DFT results

| Formula | Symmetry | Method | Result |
|---|---|---|---|
| Ag₂Sn₃Sr₂ | Cmcm | DFT-r2SCAN | states at the Fermi level per eV per atom of its element (Sr 4d) 0.38; states at the Fermi level per eV per atom of its element (Ag 4d) 0.070; states at the Fermi level per eV per atom of its element (Sn 5s) 0.022; states at the Fermi level per eV per atom of its element (Sn 5p) 0.48 |
| AlCV₂ | R3m | DFT-r2SCAN | absorption of a small sphere in water (400 to 700 nm) 12 μm²/μm³; absorption of a small sphere in water (700 to 1350 nm) 6.1 μm²/μm³ |
| Cs5FeO4 | P21/c | r²SCAN+U+rVV10 shifted to the HSE06 gap | onset of direct absorption at 1 per μm 3.15 eV; theoretical onset above band gap 0.18 eV; onset of direct absorption at 10 per μm 4.21 eV; direct absorption at 589 nm 0.00 per μm; efficiency of an ideal solar cell 0.5 μm thick by direct absorption 3.0 % |
| BiBrSbSe | R-3m | r²SCAN+rVV10 | hole mass (in the ab plane) 1.1 m_e; hole mass (along c) 7.9 m_e |